crystal & case & theory & remark & work function with the adsorbate present [eV] \\
\hline
Mo(110)-(2×1) with 0.5 ML of O in threefold hollow sites & reacted MoOCl4 (split into Cl3MoO (on Mo and O) and Cl (on Mo)), coverage 0.89 per nm² & r2SCAN on r2SCAN+rVV10 geometries & other products may be lower & 5.75 \\
Ru(0001), with a quarter layer of O in hcp hollows (2×2) & intact adsorbed RuCp2, coverage 0.99 per nm² & r2SCAN on r2SCAN+rVV10 geometries & - & 4.10 \\
bare Rh(111) & intact adsorbed SiMe3(OMe), coverage 1.01 per nm² & r2SCAN on r2SCAN+rVV10 geometries & - & 3.90 \\
clean (001) face of TiSi2 in the C54 structure & reacted GaMe3 (split into C2H6Ga (on Si and Ti) and CH3 (on Si and Ti)), coverage 0.64 per nm² & r2SCAN on r2SCAN+rVV10 geometries & the thin slab distorts; the surface is metastable, as it has a lower form; other products may be lower & 3.47 \\
clean Al(111) & intact adsorbed AlMe2Cl, coverage 0.91 per nm² & r2SCAN on r2SCAN+rVV10 geometries & - & 4.27 \\
adsorbate-free (111) surface of CoSi2 with Si/Co/Si as its top three atomic layers & intact adsorbed PH3, coverage 0.91 per nm² & r2SCAN on r2SCAN+rVV10 geometries & - & 4.73 \\
Ir(111) with a quarter monolayer of O adsorbed at fcc hollows in a (2×2) pattern & intact adsorbed GaEt3, coverage 0.98 per nm² & r2SCAN on r2SCAN+rVV10 geometries & at best metastable, as a reacted form is lower & 4.89 \\
clean RuAl(110) slab & intact adsorbed N2O, coverage 1.00 per nm² & r2SCAN on r2SCAN+rVV10 geometries & at best metastable, as a reacted form is lower & 5.28 \\